First-principles data

crystal	space group	theory	remark	formation energy [eV/atom]
TaWCN	Pmm2	r²SCAN+SOC	-	-0.73
Ba₃Ca	Fm3̄m	HSE06	-	0.03
CaCuAl	P-6m2	PET-OMat-S (machine-learned potential)	doubtful: it relaxed to a cell whose proportions differ from the given one's by over 8%	-0.20
Na₃ReO₄	I4̄2m	r²SCAN+D3(BJ)	-	-1.82
YAu₂Si₂	I4/mmm	optPBE-vdW	-	-0.51
InGaPAs	Pmm2	PBEsol+D3(BJ)	doubtful: it includes the strain energy of another functional's geometry	-0.20
RhCo3Pt2	P2/m	PBEsol	-	-0.02
In₅AlAs₃P₃	P3m1	LDA	-	-0.25